DFT results

LDA on r2SCAN+rVV10 geometries run on freestanding (110)-oriented rutile GeO₂ (P42/mnm) film 6 cation layers thick, 2×1 cell, bare, doped with 2 N for O and 1 O vacancy per 36 Å² cell, dopants in the outermost cation layer (remark: not checked against measurements) finished: solution energy (taking up NH3 and giving off H2O) = 1.629 eV per N, change on doping in the vacuum-level step (face near the dopants minus far face) = -0.29 eV
r2SCAN+rVV10 run on a free-standing (101) film of 6 cation layers cut from tetragonal (P42/nmc) ZrO2, indexed on a 3.6 × 3.6 × 5.2 Å cell, with 2 H2O taken up on each face, doped with 2 N for O and 1 O vacancy per 45 Å² cell, dopants in the middle layers (remark: not checked against measurements) finished: solution energy (taking up NH3 and giving off H2O) = 3.016 eV per N
one-shot HSE06 on r2SCAN+rVV10 orbitals and geometries run on a free-standing (10-10) film of 6 cation layers cut from wurtzite (P63mc) ZnO, 2×1 cell, bare, doped with 2 N for O and 1 O vacancy per 34 Å² cell, dopants in the outermost cation layer (remark: not checked against measurements) finished: solution energy (taking up NH3 and giving off H2O) = 2.048 eV per N
r2SCAN+rVV10 run on slab model of the monoclinic Hf₀.₅Zr₀.₅O₂ (1̄11) surface (P21/c, free-standing, 6 cation layers), Hf and Zr in alternate planes, bare, doped with 1 N for O and 1 F for O per 44 Å² cell, dopants in the second cation layer (remark: not checked against measurements) finished: solution energy (taking up HF and NH3 and giving off H2O) = 1.551 eV per N, change on doping in the vacuum-level step (face near the dopants minus far face) = 0.09 eV
one-shot HSE06 on r2SCAN+rVV10 orbitals and geometries run on self-supporting (101)-cut sheet of tetragonal anatase (I41/amd) TiO₂ made up of 6 layers of cations, 2×1 cell, bare, doped with 2 N for O and 1 O vacancy per 39 Å² cell, dopants in the second cation layer (remark: not checked against measurements) finished: solution energy (taking up NH3 and giving off H2O) = 2.411 eV per N
r2SCAN+rVV10 run on Pca2_1 HfO₂ (010) slab in vacuum (6 cation layers), polar axis c, 2×1 cell, bare, doped with 2 N for O and 1 O vacancy per 53 Å² cell, dopants in the outermost cation layer at the face with the higher vacuum level before doping (remark: not checked against measurements) finished: solution energy (taking up NH3 and giving off H2O) = 2.716 eV per N, change on doping in the vacuum-level step (face with the higher vacuum level before doping minus face with the lower vacuum level before doping) = -0.33 eV
LDA on r2SCAN+rVV10 geometries run on free-standing 6-cation-layer film of hexagonal P-3m1 La₂O₃ with (0001) faces, indexed on a 3.9 × 3.9 × 6.1 Å cell, 2×2 cell, bare, doped with 2 N for O and 1 O vacancy per 53 Å² cell, dopants in the middle layers (remark: not checked against measurements) finished: solution energy (taking up NH3 and giving off H2O) = 3.915 eV per N, magnitude of the change on doping in the vacuum-level step = 0.41 eV